DFT results

[HSE06] rhombohedral silver triflate [R-3, rhombohedral], (0001) surface, terminated by 3 F over C, from the bulk band edges: ionization potential = 7.87 eV
[r²SCAN with HSE06 band edges] fergusonite lanthanum niobate, point defect La_{Nb} (remark: further charges may be stable): emission width at 300 K (electron capture at charge -1) = 0.77 eV
[r²SCAN with HSE06 band edges] Rb2Li2SiO4 [P-1], O vacancy, site 2i at 0.23 0.21 0.9 (remark: further charges may be stable): unpaired electrons (charge +2) = 0.00, unpaired electrons (charge +1) = 1, unpaired electrons (charge 0) = 0.00
[r²SCAN with HSE06 band edges] chalcopyrite copper indium sulfide [I-42d, tetragonal], point defect F_{S}, in the growth that favours it most (remark: further charges may be stable): formation energy with Fermi level at valence band top (charge +1) = 0.27 eV, formation energy with Fermi level at valence band top (charge -1) = 2.47 eV, formation energy with Fermi level at valence band top (charge -2) = 4.48 eV
[r²SCAN+rVV10] GaAl3Sb4 [P-43m], neutral Al vacancy, Al-rich: formation energy = 2.98 eV
[HSE06] hafnon (hafnium silicate), V_{O}-La_{Hf}: transition level above valence band (+2/+1) = 0.14 eV, transition level below conduction band (+2/+1) = 7.10 eV, transition level above valence band (+1/-1) = 3.69 eV, transition level below conduction band (+1/-1) = 3.55 eV, transition level above valence band (-1/-2) = 6.61 eV, transition level below conduction band (-1/-2) = 0.63 eV
[r²SCAN+rVV10 with HSE06 band edges] orthorhombic AgLaBaSe2S [Cmcm, orthorhombic], point defect V_{Se}, in the growth that favours it most (remark: further charges may be stable): formation energy with Fermi level at valence band top (charge +2) = 0.32 eV, formation energy with Fermi level at valence band top (charge +1) = 1.36 eV, formation energy with Fermi level at valence band top (charge 0) = 2.81 eV
[r²SCAN+rVV10 with HSE06 band edges] triclinic AgP15 [P-1, triclinic], point defect V_{Ag}, in the growth that favours it most: formation energy with Fermi level at valence band top (charge 0) = 1.15 eV, formation energy with Fermi level at valence band top (charge -1) = 1.27 eV
[r2SCAN] 2H-molybdenum disulfide, Se_{S}-F_{S} (remark: F_S–Se_S(0) has its parts in two layers): binding energy (positive if they attract) (F_S(0) + Se_S(0) → F_S–Se_S(0)) = 0.01 eV
[r2SCAN] tetragonal BiLu2O2 [I4/mmm, tetragonal], (1 0 1) surface, terminated by a half-occupied layer of Bi over O: work function = 4.08 eV
[r2SCAN] tetragonal distrontium rhodate [I4_1/acd, tetragonal], (1 0 3) surface, terminated by SrO (out of Sr2RhO2) over O, SrRhO (out of Sr2RhO2), O, O, Sr2RhO2, O, O, Sr2RhO2 and O: work function = 3.72 eV
[r2SCAN] orthorhombic perovskite calcium iridate, (0 1 0) surface, terminated by CaO over O and, on the other side, terminated by O over Ir: mean surface energy = 1.42 J/m², mean tensile surface stress averaged over directions = 2.0 N/m
[HSE06] triclinic V4SrO10 [P-1, triclinic], (0 0 1) surface, terminated by O over 2 O, 2 O, O and 4 V, from the bulk band edges: ionization potential = 6.81 eV
[r²SCAN+rVV10 with HSE06 band edges] indium antimonide-I, point defect Zr_{In} (remark: further charges may be stable): transition level above valence band (+1/0) = 0.36 eV, transition level below conduction band (+1/0) = 0.00 eV
[RPA+ on HSE06's orbitals] silicon, diffusion of silicon-site nitrogen via silicon vacancies, diamond-cubic, 1- charge state, unpaired electrons: 2 (remark: The program warned of gap_may_close and lost_moment; this method missed its lab check): migration barrier (in all three dimensions) = 3.11 eV
[r2SCAN] Ca3Au2Ga4 [C2/m], (001) surface, ending in CaGa over Au: work function = 3.30 eV
[HSE06] orthorhombic Ta3I7 [Cmce, orthorhombic]: theoretical layer band gap = 1.37 eV
[r2SCAN] orthorhombic Pt3Si, (0 1 1) surface, terminated by Pt over PtSi: surface energy = 1.51 J/m²
[r²SCAN+rVV10] BaIr [R-3m]: site moments (Ba) = 0.04 μB, site moments (Ir) = 0.51 μB
[r²SCAN with HSE06 band edges] orthorhombic Y3O4Br [Cmcm, orthorhombic], point defect Mg_{Y}, site 4c at 0 0.38 0.25: transition level above valence band (0/-1) = 1.14 eV, transition level below conduction band (0/-1) = 4.64 eV
[r²SCAN with HSE06 band edges] tetragonal strontium chromate [I4_1/a, tetragonal], point defect Li_{Sr}, in the growth that favours it most: formation energy with Fermi level at valence band top (charge +1) = 1.76 eV, formation energy with Fermi level at valence band top (charge -1) = 3.88 eV
[HSE06] 2H-aluminum nitride, V_{Al}-Si_{Al} (remark: v_Al can rearrange into a lower defect): binding energy (positive if they attract) (Fermi level at the valence band's top) = -0.43 eV, binding energy (positive if they attract) (Fermi level at mid-gap) = 1.78 eV, binding energy (positive if they attract) (Fermi level at the conduction band's bottom) = 1.71 eV, binding energy (positive if they attract) (between neutral defects) = 4.61 eV
[r²SCAN+rVV10] monoclinic Bi3SbS6 [P2_1/m, monoclinic], (1 0 -2) surface, terminated by S over SbS: outer atoms move out from slab middle (S) = 0.10 Å
[HSE06] hexagonal lanthanum oxide [P-3m1, trigonal], Sr_{La}-N_{O}: transition level above valence band (-1/-2) = 2.52 eV, transition level below conduction band (-1/-2) = 2.78 eV